Computed values

Calculations on Ti2SiGe (C2/m) with r2SCAN yield an average DOS within approximately ±0.2 eV of the Fermi level of 0.512 states/eV per atom.

With r2SCAN, we obtain for the (001) surface of LuNi4P2 (P42/mnm) (5.3 Å film) an average DOS within approximately ±0.2 eV of the Fermi level of 0.893 states/eV per atom.

Calculations on Zr2SiGe (Pmn21) with r²SCAN+D3(BJ) yield an average DOS within approximately ±0.2 eV of the Fermi level of 0.225 states/eV per atom.

Calculations on a (001)-oriented surface of B1 ZrN (11.4 Å thick) with r2SCAN yield an average DOS within approximately ±0.2 eV of the Fermi level of 0.329 states/eV per atom.

Calculations on a (010)-oriented surface of orthorhombic PtSi (Pnma) (7.2 Å thick) with PBE yield an average DOS within approximately ±0.2 eV of the Fermi level of 0.374 states/eV per atom.

With r2SCAN, we obtain for a (11-20) slab of BeZrB (ca. 8 Å thick, in the ordered crystal's own setting, outermost Be sites occupied by Ga) an average DOS within approximately ±0.2 eV of the Fermi level of 0.434 states/eV per atom.

With PBE, we obtain for a (010)-oriented surface of Zr2NbMoC4 (C2/m) (4.8 Å thick) an average DOS within approximately ±0.2 eV of the Fermi level of 0.506 states/eV per atom.

With PBEsol, we obtain for a (100)-oriented surface of VNbSe4 (Cmmm) (4.3 Å thick) an average DOS within approximately ±0.2 eV of the Fermi level of 0.997 states/eV per atom, a DOS spin polarization near E_F of 5.18 % and a largest atomic spin magnetic moment of 0.169 μ_B.